Computed values

[r2SCAN+rVV10] amorphous SiO₂ with Si-bound CH₃ groups at an areal density of 4.1 nm⁻², reaction Hf(NEtMe)4 → Hf(NEtMe)3* + NEtMe* (opening one of the surface's Si-O bonds; Hf(NEtMe)4 = tetrakis(ethylmethylamido)hafnium), slab cell with a surface area of 1.45 nm² (remark: this method missed its lab check on barriers; a lower path may exist; may include the release of crowding strain; one patch of a glass that a learned potential made; the saddle covers only part of the step; the slab may have a lower form): activation barrier (from the adsorbed state) = 1.61 eV, transition-state energy (relative to the separated reactants) = 0.75 eV
[r2SCAN+rVV10] O-terminated TiN(111) with 1 ML O on the sites of the next N layer and H on 1/3 of the O atoms, reaction O-H* + Ru(PhEt)(Et-chd) → O-Ru(PhEt)(Et-chd·H)* (Ru(PhEt)(Et-chd) = (1-ethyl-1,4-cyclohexadiene)(ethylbenzene)ruthenium), slab cell with a surface area of 0.93 nm² (remark: this method missed its lab check on barriers; a higher saddle may lie on the way; crowded by its periodic images): activation barrier (from the adsorbed state) = 1.73 eV
[RPBE//r2SCAN+rVV10] bare TaN(100), cubic phase, distorted, reaction hexyne → C6H10* (in which its C bonds to the surface's N; hexyne = 3-hexyne), slab cell with a surface area of 1.54 nm² (remark: r2SCAN+rVV10 missed its lab check on barriers; a structure isn't fully relaxed; its electronic state is in doubt; the ideal slab's distortion is peculiar to this cell): activation barrier (from the adsorbed state) = 1.76 eV, transition-state energy (relative to the separated reactants) = 0.83 eV
[optB88-vdW//r2SCAN+rVV10] aminated m-HfO₂(001) with 3.8 bridging NH₂/nm² and 3.8 bridging OH/nm², reaction O-H* + MoO2Cl2 → O-MoO2Cl* + HCl, slab cell with a surface area of 1.06 nm² (remark: r2SCAN+rVV10 missed its lab check on barriers; a lower path may exist; the products lie above the transition state; the saddle may be that of another motion; the slab has a lower form): activation barrier (from the adsorbed state) = 0.99 eV, transition-state energy (relative to the separated reactants) = -0.70 eV
[ωB97M-V//r2SCAN+rVV10] amorphous Al₂O₃ film surface with an areal OH density of 7.2/nm², reaction O-H* + Ru(dmpd)2 → O-Ru(dmpd)* + Hdmpd (Ru(dmpd)2 = bis(2,4-dimethylpentadienyl)ruthenium), slab cell with a surface area of 2.22 nm² (remark: r2SCAN+rVV10 missed its lab check on barriers; a lower path may exist; one patch of a glass that a learned potential made; the saddle may be that of another motion; the slab has a lower form): activation barrier (from the adsorbed state) = 1.31 eV, transition-state energy (relative to the separated reactants) = 0.08 eV
[HSE06-D3(BJ)//r2SCAN+rVV10] a-Si₃N₄ (F: 4.3 nm⁻², NH: 4.3 nm⁻²), reaction Mo(PhEt)2 → Mo(PhEt)* + PhEt (Mo(PhEt)2 = bis(ethylbenzene)molybdenum), slab cell with a surface area of 1.16 nm² (remark: r2SCAN+rVV10 missed its lab check on barriers; a lower path may exist; crowded by its periodic images; from a constrained structure, not a true saddle; its edge-sharing tetrahedra may be unusually reactive; one patch of a glass that a learned potential made; the slab has a lower form): activation barrier (from the adsorbed state) = 2.04 eV
[r2SCAN+rVV10] model Ru native oxide: disordered RuO₂ overlayer on Ru(0001), 3.8 OH per nm², reaction O-H* + Mo(NMe2)4 → O-Mo(NMe2)3* + HNMe2 (Mo(NMe2)4 = tetrakis(dimethylamido)molybdenum), slab cell with a surface area of 1.57 nm² (remark: this method missed its lab check on barriers; a lower path may exist; includes a change of the surface's moments; includes a rearrangement of the surface; one patch of a glass that a learned potential made): activation barrier (from the adsorbed state) = 0.15 eV
[optB88-vdW//r2SCAN+rVV10] a-WO₃ surface (4.1 OH nm⁻²) representing the native oxide of tungsten, reaction O-H* + Ru(EtCp)(dmpd) → O-Ru(EtCp)* + Hdmpd (Ru(EtCp)(dmpd) = (2,4-dimethylpentadienyl)(ethylcyclopentadienyl)ruthenium), slab cell with a surface area of 1.46 nm² (remark: r2SCAN+rVV10 missed its lab check on barriers; a lower path may exist; one patch of a glass that a learned potential made; the saddle may be that of another motion): activation barrier (from the adsorbed state) = 0.16 eV, transition-state energy (relative to the separated reactants) = -1.05 eV, largest barrier from a minimum on the path itself = 0.32 eV